Compound & Symmetry & Functional & Remark & Mixing enthalpy with respect to Imm2 Al3B2As5 and Imm2 In3B2As5 [meV/atom] \\
\hline
monoclinic Al2InB2As5 & Cm & PBEsol+D3(BJ) & doubtful: it includes the strain energy of another functional's geometry & 4.227 \\